potassium palladium telluride K₂Pd₃Te₄ [Fddd] by GGA-PBE → hole eff. mass (directional harmonic avg.) 0.687 m_0